[BEEF-vdW on rev-vdW-DF2 geometries] α-quartz SiO2(0001) with 9.7 geminal silanols per nm², ordered monolayer of the silanetriol C2H8O3Si (O-H* + R-Si(OH)3 → O-Si(OH)2R* + H2O, R = ethyl), 4.87 molecules per nm², 1 per cell (remark: not checked against measurements; the silanes aren't cross-linked): average reaction energy per adsorbate (uncoated surface and gas as reference, negative = favourable) = -0.25 eV
[BEEF-vdW on rev-vdW-DF2 geometries] bare Cu(111), ordered monolayer of the carboxylic acid C9H18O2 (R-COOH → RCOO* + ½ H2, R = octyl), 3.64 molecules per nm², 1 per cell (remark: not checked against measurements): average reaction energy per adsorbate (uncoated surface and gas as reference, negative = favourable) = -0.93 eV, bare-substrate work function = 4.99 eV